Simulation summary

Calculations on conduction-band electrons in MgAg₂CaF₆ (P2₁/c, monoclinic) with r2SCAN + spin-orbit coupling yield a thermopower at 600 K for a doping level of 1e+18 cm⁻³ of -499 μV/K, a thermopower at 600 K for a doping level of 1e+19 cm⁻³ of -303 μV/K and a thermopower at 600 K for a doping level of 1e+20 cm⁻³ of -127 μV/K. Calculations on p-type carriers in half-Heusler RhThSb with r2SCAN + spin-orbit coupling (remark: The undoped crystal's own electrons and holes change the coefficient by 10 μV/K or more up to 10¹⁹ per cm³ at 900 K, and the second set's often at heavier doping and lower temperature too. Those values hang on the gap, and on giving electrons and holes the same relaxation time. HSE06 gives these bands a gap of 1.15 eV) yield a thermopower at 600 K for a doping level of 1e+18 cm⁻³ of 701 μV/K, a thermopower at 600 K for a doping level of 1e+19 cm⁻³ of 505 μV/K, a thermopower at 600 K for a doping level of 1e+20 cm⁻³ of 314 μV/K and a thermopower at 600 K for a doping level of 1e+21 cm⁻³ of 158 μV/K. With r2SCAN + spin-orbit coupling, we obtain for holes in Hf3Pd4As4 (Pm) (remark: The undoped crystal's own electrons and holes change the coefficient by 10 μV/K or more up to 10²⁰ per cm³ at 300 K, up to 10²⁰ at 600 K and up to 10²¹ at 900 K, and the second set's often at heavier doping and lower temperature too. Those values, of which some even have their sign reversed, hang on the overlap, and on giving electrons and holes the same relaxation time. r2SCAN can close a real gap. HSE06 gives these bands no gap) a thermopower at 600 K for a doping level of 1e+18 cm⁻³ of 1 μV/K, a thermopower at 600 K for a doping level of 1e+19 cm⁻³ of 2 μV/K, a thermopower at 600 K for a doping level of 1e+20 cm⁻³ of 13 μV/K and a thermopower at 600 K for a doping level of 1e+21 cm⁻³ of 44 μV/K. With HSE06 + spin-orbit coupling, we obtain for conduction-band electrons in Mg₄B₆O₁₂S (I4̄3m, cubic) a thermopower at 600 K for a doping level of 1e+18 cm⁻³ of -496 μV/K, a thermopower at 600 K for a doping level of 1e+19 cm⁻³ of -301 μV/K and a thermopower at 600 K for a doping level of 1e+20 cm⁻³ of -126 μV/K. Calculations on p-type carriers in strontium metavanadate (SrV₂O₆) (C222, orthorhombic) with HSE06 + spin-orbit coupling (remark: The holes are so heavy that they may hop rather than move in bands, which the calculation assumes) yield a thermopower at 600 K for a doping level of 1e+18 cm⁻³ of 772 μV/K, a thermopower at 600 K for a doping level of 1e+19 cm⁻³ of 574 μV/K, a thermopower at 600 K for a doping level of 1e+20 cm⁻³ of 377 μV/K and a thermopower at 600 K for a doping level of 1e+21 cm⁻³ of 186 μV/K. With r2SCAN + spin-orbit coupling, we obtain for p-type carriers in Y₄Te₂SeS₄ (C2/m, monoclinic) a thermopower at 600 K for a doping level of 1e+18 cm⁻³ of 696 μV/K, a thermopower at 600 K for a doping level of 1e+19 cm⁻³ of 498 μV/K, a thermopower at 600 K for a doping level of 1e+20 cm⁻³ of 302 μV/K and a thermopower at 600 K for a doping level of 1e+21 cm⁻³ of 117 μV/K. Calculations on p-type carriers in Zn₂Cd₂TeSe₃ (C2, monoclinic) with HSE06 + spin-orbit coupling yield a thermopower at 600 K for a doping level of 1e+18 cm⁻³ of 582 μV/K, a thermopower at 600 K for a doping level of 1e+19 cm⁻³ of 386 μV/K, a thermopower at 600 K for a doping level of 1e+20 cm⁻³ of 204 μV/K and a thermopower at 600 K for a doping level of 1e+21 cm⁻³ of 78 μV/K. Calculations on conduction-band electrons in silver sulfide (Ag₂S) (Cmcm, orthorhombic) with HSE06 + spin-orbit coupling yield a thermopower at 600 K for a doping level of 1e+18 cm⁻³ of -502 μV/K, a thermopower at 600 K for a doping level of 1e+19 cm⁻³ of -308 μV/K, a thermopower at 600 K for a doping level of 1e+20 cm⁻³ of -142 μV/K and a thermopower at 600 K for a doping level of 1e+21 cm⁻³ of -73 μV/K.